Computed values

LDA run on intermetallic ZrAuAl2 (P4/mmm) (remark: without LO-TO splitting) finished: top zone-centre optical mode = 329 cm⁻¹
HSE06 run on LiZn2ScSe4 (lithium zinc scandium selenide) (I-42m), at 0.5 GPa finished: theoretical minimum vertical band gap = 3.265 eV
HSE06 run on ordered Ge0.5Si0.5C (R3m), under +3.6% shear between [1-100] and [0001] finished: theoretical VBM–CBM gap = 0.79 eV
LDA run on ScInPbI6 (scandium indium lead iodide) (P312) finished: theoretical VBM–CBM gap = 1.58 eV
PET-OMat-S+D3(BJ) (machine-learned potential) run on hexagonal delafossite ScCuO2 finished: lattice thermal conductivity at 300 K, averaged over x, y and z = 21.99 W/m-K, lattice thermal conductivity perpendicular to the c axis at 300 K = 20.04 W/m-K, lattice thermal conductivity κL along c at 300 K = 25.90 W/m-K, average lattice thermal conductivity of the isotopically pure crystal at 300 K = 22.63 W/m-K
rVV10 run on VSn2Se4Te2 (C2/m), lattice fixed to that of VPt2Se4Te2 finished: net magnetization = 0.17 μ_B/atom
LDA run on Ta2VSi2C5 (P3m1) finished: mean density of states in a window of roughly ±0.2 eV centred on EF = 0.429 states/eV per atom
r2SCAN run on Ba4Hf3O10 (I4/mmm) finished: V/N = 15.5 Å3/atom